DFT results

single Sb atom on freestanding pristine monolayer 1T-TiS2, at the saddle point for penetration through the sheet
functional: r²SCAN+rVV10
remark: the spin state depends on the k-mesh
Hirshfeld-partitioned spin magnetization on Sb: 0.00 μ_B
total magnetic moment: 0 μ_B